First-principles data

r²SCAN gives Nb at the Σ3 (112)[1-10] symmetric tilt grain boundary in fcc Ir (one solute atom per 0.72 nm²) (remark: not checked against measurements) a free-surface segregation energy from a substitutional site in bulk Ir (negative if bound) (solute at its most stable site on either fracture surface) of -0.22 eV.